rev-vdW-DF2 run on hydroxylated m-HfO2(-111) with 2.3 terminal and 2.3 bridging OH groups per nm², band of the bend of OH bonded to two Hf (the 4th highest in wavenumber of 4 such; one mode per cell) at the reacting site after the step O-H* + Hf(OMe)4 → O-Hf(OMe)3* + MeOH, 1.3 nm² cell (remark: not checked against measurements; the product may have lower forms) finished: infrared intensity (per cell, field normal to the surface) = 40 km/mol
ωB97M-V//ωB97X-D3(BJ) run on gas-phase oxygen transfer MoCp2 + N2O → MoOCp2 + N2 (remark: this method missed its lab check on activation energies; spin-contaminated) finished: activation enthalpy at 298 K (from separated reactants, singlet path) = -38.3 kJ/mol
HSE06 on r2SCAN geometries run on amorphous In-Ga-Zn-O (In:Ga:Zn = 2:1:2), H atom (neighbours Zn at 1.86 Å (which has 3 O), In at 1.93 Å (5 O), In at 2.23 Å (5 O); nearest O at 2.35 and 2.56 Å) at an O vacancy holding one H (charge 0; as H on metal; the missing O was bonded to 2 In and 2 Zn; nearest metals Zn at 1.9 Å, In at 2.1 Å, In at 2.3 Å, Zn at 2.4 Å and Ga at 2.7 Å) (remark: not checked against measurements; a learned potential made the glass; it may ionize in a larger cell; this form is never the stable one in HSE06) finished: isotropic ¹H hyperfine coupling = -2 MHz, principal ¹H hyperfine value (smallest in size) = 0.8 MHz, principal ¹H hyperfine value (middle in size) = -3.1 MHz, principal ¹H hyperfine value (largest in size) = -3.7 MHz
r²SCAN run on amorphous InGaZnO4 (cooled at 3 K/ps), In atom (bonded to 5 O; 3.41 Å from the defect) at an O vacancy (charge +2; the missing O was bonded to 1 In and 2 Ga; nearest metals Ga at 2.4 Å, Zn at 2.7 Å, Ga at 2.7 Å, In at 2.8 Å and Zn at 2.8 Å) (remark: not checked against measurements; a learned potential made the glass; without the cell's charged background, about 0.2 eV higher per unit of positive charge; with the core hole its sign may differ) finished: initial-state In 1s binding-energy shift (relative to its element's mean in the defect-free film) = 0.49 eV, initial-state In 1s binding-energy shift (relative to the same atom without the defect) = 0.09 eV
HSE06 (relaxed in HSE06) + transition-state theory with r2SCAN prefactors run on interstitial H in amorphous Ga-Zn-O with an Ga/Zn atomic ratio of 1/5, 150-atom sample no. 1 (remark: a learned potential made the glass; the activation energy is too high, to judge by measurements) finished: log10 of the defect's diffusivity in cm²/s (charge +1, at 100 °C) = -19.8, log10 of the defect's diffusivity in cm²/s (charge +1, at 200 °C) = -15.7, log10 of the defect's diffusivity in cm²/s (charge +1, at 300 °C) = -13.0, log10 of the defect's diffusivity in cm²/s (charge +1, at 400 °C) = -11.2
harmonic transition-state theory on RPBE//rev-vdW-DF2 run on the reaction Rh(CH2CHCH2)3* → Rh(CH2CHCH2)2(CH2CHCH)* + H* on Rh(111) precovered with 3.8 NH per nm², 1.57 nm² cell (remark: any barrier to entering the layer is left out; may be too fast, as any rise to the separated fragments isn't counted) finished: log10 of the reaction probability per collision from the gas (300 °C, if the layer doesn't block it) = -17.3
HSE06 on r2SCAN geometries run on amorphous ternary oxide containing indium and gallium in a mole ratio of 1 to 1, O atom (bonded to 2 In and 1 Ga; 3.10 Å from the defect) at interstitial H (charge -1; as H on metal; nearest metals In at 1.8 Å, Ga at 2.3 Å, Ga at 2.9 Å, In at 3.0 Å and Ga at 3.2 Å) (remark: such values missed their lab check; a learned potential made the glass; usually not the lowest form at this charge) finished: quadrupole coupling C_Q of ¹⁷O = 5.00 MHz
r²SCAN run on amorphous In-Ga-Zn-O (In:Ga:Zn = 2:3:1), In atom (with a share of the trapped electrons; neighbours O at 2.19, 2.21, 2.22 and 2.33 Å; nearest metal In at 3.25 Å; 2.2 Å from the defect) at an O vacancy (charge 0; the missing O was bonded to 2 In and 1 Ga; nearest metals In at 2.2 Å, In at 2.3 Å, Ga at 2.9 Å, In at 3.0 Å and Zn at 3.4 Å) (remark: such values missed their lab check, which had only other elements; a learned potential made the glass; it may ionize in a larger cell) finished: quadrupole coupling C_Q of ¹¹⁵In = 98 MHz, field-gradient asymmetry η = 0.41